First-principles data

LAK on r2SCAN geometries gives a Ga atom (neighbours O at 1.82, 1.82, 1.89 and 1.89 Å; nearest metal Zn at 2.90 Å; 4.36 Å from the defect) at interstitial H (charge 0; as H on metal; nearest metals Zn at 1.8 Å, In at 2.2 Å, In at 3.0 Å, Zn at 3.1 Å and Zn at 3.3 Å) in low-density a-InGaZnO<sub>4</sub> (ρ = 5.53 g/cm³) (remark: a learned potential made the glass; the structure isn't a minimum in HSE06; the isotropic part lacks core polarization; this form is never the stable one in HSE06) an isotropic hyperfine parameter for ⁶⁹Ga of 11.1 MHz, a principal hyperfine parameter A<sub>ii</sub>(⁶⁹Ga), smallest by absolute value of 9.0 MHz, a ⁶⁹Ga HFC tensor principal value of intermediate magnitude of 9.3 MHz and a ⁶⁹Ga hyperfine principal value (largest in magnitude) of 15.2 MHz. r2SCAN gives a Ga atom (neighbours O at 1.82, 1.84 and 1.88 Å; nearest metal Ga at 2.80 Å; 1.48 Å from the defect) at an O vacancy (charge +1; the missing O was bonded to 3 Ga; nearest metals Ga at 1.5 Å, Ga at 2.0 Å, Ga at 2.9 Å, Zn at 3.4 Å and Ga at 3.5 Å) in amorphous Ga-Zn-O with Ga:Zn = 2:1 (remark: not checked against measurements; a learned potential made the glass; this method's Ga and In couplings were 30 to 70% too small in two measured radicals; the isotropic part lacks core polarization; this form is never the stable one in HSE06) an isotropic hyperfine parameter for ⁶⁹Ga of 945 MHz, a principal hyperfine parameter A<sub>ii</sub>(⁶⁹Ga), smallest by absolute value of 887 MHz, a ⁶⁹Ga HFC tensor principal value of intermediate magnitude of 892 MHz and a ⁶⁹Ga hyperfine principal value (largest in magnitude) of 1056 MHz. HSE06 on r2SCAN geometries gives a Ga atom (neighbours O at 1.80, 1.83 and 1.84 Å; nearest metal Ga at 2.51 Å; 4.83 Å from the defect) with the most spin in its sphere at an O vacancy holding one H (charge 0; as H on metal; the missing O was bonded to 3 Ga; nearest metals Ga at 1.7 Å, Ga at 1.8 Å, Ga at 2.4 Å, Ga at 3.4 Å and Ga at 3.7 Å) in amorphous Ga-Zn-O with Ga:Zn = 5:1 (remark: not checked against measurements; a learned potential made the glass; this method's Ga and In couplings were 30 to 70% too small in two measured radicals; the isotropic part lacks core polarization; this form is never the stable one in HSE06) an isotropic hyperfine parameter for ⁶⁹Ga of 1170 MHz, a principal hyperfine parameter A<sub>ii</sub>(⁶⁹Ga), smallest by absolute value of 1088 MHz, a ⁶⁹Ga HFC tensor principal value of intermediate magnitude of 1089 MHz and a ⁶⁹Ga hyperfine principal value (largest in magnitude) of 1332 MHz. LAK on r2SCAN geometries predicts that a Ga atom (neighbours O at 1.81, 1.86 and 1.87 Å; nearest metal Ga at 2.69 Å; 1.21 Å from the defect) at an O vacancy (charge +1; the missing O was bonded to 3 Ga; nearest metals Ga at 1.2 Å, Ga at 1.8 Å, Ga at 3.3 Å, Ga at 3.6 Å and Ga at 3.6 Å) in amorphous In-Ga-O with In:Ga = 1:5 (remark: not checked against measurements; a learned potential made the glass; the isotropic part lacks core polarization; this form is never the stable one in HSE06) has an isotropic hyperfine parameter for ⁶⁹Ga of 1160 MHz, a principal hyperfine parameter A<sub>ii</sub>(⁶⁹Ga), smallest by absolute value of 1110 MHz, a ⁶⁹Ga HFC tensor principal value of intermediate magnitude of 1116 MHz and a ⁶⁹Ga hyperfine principal value (largest in magnitude) of 1253 MHz. r2SCAN predicts that a Ga atom (neighbours O at 1.87, 1.91 and 1.92 Å; H at 2.16 Å; nearest metal Ga at 2.81 Å; 1.84 Å from the defect) with the most spin in its sphere at an O vacancy holding one H (charge 0; as H on metal; the missing O was bonded to 3 Ga; nearest metals Ga at 1.8 Å, Ga at 1.9 Å, Ga at 2.1 Å, Ga at 3.1 Å and Ga at 3.3 Å) in Ga<sub>2</sub>O<sub>3</sub> in the amorphous state (remark: not checked against measurements; a learned potential made the glass; this method's Ga and In couplings were 30 to 70% too small in two measured radicals; the isotropic part lacks core polarization; this form is never the stable one in HSE06) has an isotropic hyperfine parameter for ⁶⁹Ga of 2356 MHz, a principal hyperfine parameter A<sub>ii</sub>(⁶⁹Ga), smallest by absolute value of 2302 MHz, a ⁶⁹Ga HFC tensor principal value of intermediate magnitude of 2305 MHz and a ⁶⁹Ga hyperfine principal value (largest in magnitude) of 2461 MHz.